First-principles data

Q: What does MACE-MPA-0 (machine-learned potential) give for monoclinic lead tin cadmium telluride (Pb3Sn2CdTe6) (space group C2/m, no. 12)?
A: The B_0 is 38 GPa.

Task: estimate the r2SCAN result for HfO2 (space group Fm-3m) (on the lattice of NpO2).
Answer: B_0 95 GPa
In the lab, unstrained HfO2 (PbCl2 type, Pnma) shows a bulk modulus of 340 GPa.

Task: estimate the HSE06 result for tetragonal Al2Ba2InS8V (space group P-42m, no. 111).
Answer: B_0 32 GPa

Q: What does PBEsol give for tetragonal zinc tin selenide (ZnSn2Se3) (space group I4/mmm, no. 139)?
A: The B_0 is 49 GPa.

Task: estimate the PET-MAD-S 1.6 (machine-learned potential) result for hexagonal hafnium vanadium boride (Hf2VB6) (space group P6/mmm, no. 191).
Answer: B_0 227 GPa

Task: estimate the PBEsol result for tetragonal Li2MgSiTe4 (space group I-4, no. 82).
Answer: B_0 27 GPa

Task: estimate the PET-MAD-S 1.6 (machine-learned potential) result for CdAt2 (space group I-42d) (remark: doubtful: it relaxed to a cell whose proportions differ from the given one's by over 8%).
Answer: B_0 13 GPa

Q: What does PET-OMat-S (machine-learned potential) give for orthorhombic scandium bismuth selenide (Sc5BiSe4) (space group Immm, no. 71)?
A: The B_0 is 73 GPa.

Task: estimate the PBEsol result for Ca3Al3Ge2NbO14 (space group P321).
Answer: B_0 107 GPa

Task: estimate the PBEsol result for cubic rubidium nitride (Rb3N) (space group Pm-3m, no. 221).
Answer: B_0 9 GPa

Q: What does PBEsol give for tetragonal BCaNPd (space group P4/nmm, no. 129)?
A: The B_0 is 133 GPa.

Q: What does r2SCAN+D3(BJ) give for rhombohedral titanium nitride bromide (space group R-3m, no. 166)?
A: The B_0 is 57 GPa.